DFT results

formula & symmetry & case & method & remark & lattice thermal conductivity at 200 K [W/(m K)] & lattice thermal conductivity at 400 K [W/(m K)] & lattice thermal conductivity at 600 K [W/(m K)] \\
\hline
bixbyite In2O3 & Ia-3 & Sc on In's site, C2-symmetric In site, neutral, 1e20 defects/cm³ & PBEsol (partly with r²SCAN force constants) + T-matrix and Boltzmann transport & the same calculation in r2SCAN missed its lab check & 21.0 & 9.00 & 5.98 \\
diamond (carbon) & - & N substitutional, charge +1, no free-carrier scattering, 1e20 defects/cm³ & HSE06 (partly with r²SCAN force constants) + T-matrix and Boltzmann transport & the same calculation in r2SCAN missed its lab check on dopants that give free carriers & 4870 & 1450 & 938 \\